Calculated properties

Compound & Symmetry & Method & Remark & Result \\
\hline
NbRu5Si4 & P4/mmm & DFT (r2SCAN) & - & elastic modulus c$_{11}$ 502 GPa; elastic modulus c$_{12}$ 144 GPa; elastic modulus c$_{13}$ 172 GPa; elastic modulus c$_{33}$ 449 GPa; elastic modulus c$_{44}$ 68.8 GPa; elastic modulus c$_{66}$ 74.1 GPa \\
LiCuZrTe3 & C2/m & r2SCAN+rVV10 & - & E$_f$ -0.83 eV atom⁻¹ \\
Zr2Mn3Ga & P63/mmc & DFT (r2SCAN) & - & maximum sphere-projected spin moment 3.47 μ_B; energy of the lowest competing magnetic order relative to the lowest altermagnetic order -104 meV per magnetic atom \\
BaSnCl6 & Cc & r2SCAN+rVV10 & - & Cl 3p-band center vs. VBM (occupied states) -1.33 eV \\
orthorhombic Pd$_2$B & Pnnm & DFT (r2SCAN) & - & unscreened plasma frequency 5.87 eV; r.m.s. Fermi speed 8.06 ×10⁵ m/s; bulk resistivity × electron mean free path 12.0 ×10⁻¹⁶ Ω m²; minimum plasma frequency 4.23 eV; largest principal value of ω$_p$ 7.06 eV; ρ × λ (best axis) 7.85 ×10⁻¹⁶ Ω m² \\
hexagonal Ba$_2$IrGa$_3$ & P6$_3$/mmc & DFT (r2SCAN) & - & unscreened plasma frequency 3.42 eV; r.m.s. Fermi speed 4.18 ×10⁵ m/s; bulk resistivity × electron mean free path 19.2 ×10⁻¹⁶ Ω m²; minimum plasma frequency 2.97 eV; largest principal value of ω$_p$ 4.18 eV; ρ × λ (best axis) 12.8 ×10⁻¹⁶ Ω m² \\
rhombohedral Mg$_4$Pd$_2$PtAg & R$\bar{3}$m & DFT (r2SCAN) & metallic, and in good metals electrons carry most of the heat & B/G ratio 3.28; longitudinal speed of sound 4.23 km/s; shear-wave speed c$_s$ 1.97 km/s; average speed of sound 2.22 km/s; characteristic Debye temperature Θ 261 K; glass limit of κ$_{lat}$ 0.71 W/(m·K) \\
trigonal Cs$_2$PdIrO$_6$ & P$\bar{3}$m1 & DFT (r2SCAN) & - & size of the O NMR quadrupolar coupling C$_Q$ 6.09 MHz; highest ν$_{NQR}$(O) 1.70 MHz \\
triclinic C$_{12}$H$_{14}$Br$_2$N$_2$PdS & P$\bar{1}$ & hybrid DFT (HSE06) & - & computed smallest direct gap 3.66 eV; computed E$_{gap}$ with SO coupling 3.60 eV \\
monoclinic MnAlO(PO$_4$) & P2$_1$/c & r2SCAN+U & - & mean atomic spin moment of manganese including its induced spin density 5 μ_B \\
rhombohedral MgZr$_3$Co$_4$ & R$\bar{3}$m & DFT (r2SCAN) & - & Zr 4d electron count per atom (filled states) 3.3; DOS-weighted average of E − E$_F$ over occupied Zr 4d states -2.27 eV; Co 3d electron count per atom (filled states) 7.9; DOS-weighted average of E − E$_F$ over occupied Co 3d states -1.94 eV \\
FeSbS & P21/c & hybrid DFT (HSE06) & - & computed band-gap energy 1.31 eV \\